Computed values

Crystal	Space group	Case	Method	Remark	Result
tetragonal SrWPO₂	P4/mmm	at 4 GPa	vdW-DF-cx	-	N(E) within ~0.2 eV of E_F 0.257 states/eV per atom
cubic BaHfPb₂O₆	F4̄3m	-	DFT-PBEsol	-	median optical transition energy 6.147 eV
BaEuCu2Se2F2	P4mm	-2% biaxial strain in the (001) plane	DFT-PBEsol	-	volume per atom 18 A^3/atom
Mo4W5	P-3m1	on the lattice of Ta4W5	LDA (VWN)	-	N(E) within ~0.2 eV of E_F 0.564 states/eV per atom
tetragonal Ti₃V₂C₃N₂	I4/mmm	-	DFT-PBEsol	-	elastic stiffness c33 618.1 GPa; elastic stiffness c44 189.8 GPa; Poisson's ratio (Voigt–Reuss–Hill average) 0.209; speed of sound (longitudinal, polycrystalline) 10.28 km s⁻¹; polycrystalline shear wave velocity 6.231 km s⁻¹; θ_D from the mean sound velocity 978.5 K
cubic SnTiBr₆	Fm3̄m	-	optB86b-vdW	-	m_h* (harmonic average over directions) 0.313 m₀
rhombohedral Sc₄NiAu₂Ga	R3̄m	-	DFT-r2SCAN	-	elastic stiffness c33 182.4 GPa; elastic stiffness c44 37.10 GPa; Poisson's ratio (Voigt–Reuss–Hill average) 0.338; speed of sound (longitudinal, polycrystalline) 4.493 km s⁻¹; polycrystalline shear wave velocity 2.225 km s⁻¹; θ_D from the mean sound velocity 281.7 K
monoclinic C₅H₄Br₂OS₂	C2/c	-	GLLB-SC	-	m_h* (harmonic average over directions) 1.240 m₀
cubic Ru₂NiAl	Fm3̄m	-1% biaxial strain in the (001) plane	DFT-PBEsol	-	N(E) within ~0.2 eV of E_F 1.127 states/eV per atom; Fermi-surface average of v_F 2.791 10⁵ m/s; E_strained − E_unstrained 1.731 meV atom⁻¹; avg. in-plane stress (+ = tension) -2.082 GPa
trigonal AuPd₂AgSn₂	P3m1	-	DFT-PBEsol	-	formation energy -0.3 eV per atom
tetragonal Sn₅SSe₃Te	I4mm	on the lattice of Pb5SSe3Te	DFT-r2SCAN	-	nearest-neighbor distance averaged over all atoms 2.797 Å; average Sn-site bond length (6 nearest neighbors) 3.133 Å
NiGaF6	R-3	spins alternating (0001) planes	DFT-PBEsol	-	volume per atom 11 A^3/atom
monoclinic AuInGeSe₂S₂	C2	+1.6% uniaxial strain along [100]	DFT-HSE06	-	cell length a 8.024 Å; b 10.79 Å; c lattice constant 5.635 Å; crystal density 5.751 g/cm3; nearest-neighbor distance averaged over all atoms 2.358 Å; minimum first-shell coordination distance d_min of Ge 2.239 Å
trigonal BaScO₆I	P312	on the lattice of BaGdO6I	DFT-PBEsol	-	computed direct band gap 1.957 eV
W2Mo2S5Te3	P3m1	-2.4% uniaxial strain along [11-20]	rev-vdW-DF2	doubtful: the gap is so narrow that the bands may be inverted	average electron effective mass 0.65 m₀
monoclinic RhCuF₆	C2/m	C2/m order with 33% unlike pairs	DFT-r2SCAN	doubtful: it includes the strain energy of another functional's geometry	formation energy -1.7 eV per atom
monoclinic Pt₃TaTeSe₇	Pm	-	rVV10	-	N(E) within ~0.4 eV of E_F 0.398 states/eV per atom
rhombohedral Nb₂Mn₃Co	R3̄m	-	MACE-MPA-0 (machine-learned potential)	-	bulk modulus 166 GPa
trigonal MgSn₂O₃	P3m1	-	evGW0@PBEsol	-	computed band gap 2.3 eV
Mn3PtPdNi7	Pmmm	at 6 GPa	DFT-PBEsol	-	cell length a 3.616 Å; b 3.630 Å; c lattice constant 10.37 Å; crystal density 10.70 g/cm3; nearest-neighbor distance averaged over all atoms 2.465 Å; minimum first-shell coordination distance d_min of Pd 2.562 Å
tetragonal LaAu₂Li₂	I4/mmm	-0.8% biaxial strain in the (001) plane	HISS+SOC	-	volume per atom 21 A^3/atom
monoclinic AgTaO₃ (silver tantalate)	C2/m	-	PBE0	-	computed direct band gap 4.331 eV; median optical transition energy 9.830 eV
tetragonal AgIn₃Sb₃	I4mm	at 1.5 GPa	BEEF-vdW	-	volume per atom 26 A^3/atom
cubic Ba₂LaSbO₆	Fm3̄m	on the lattice of Ba2DySbO6	GAM	doubtful	m_h* (harmonic average over directions) 1.739 m₀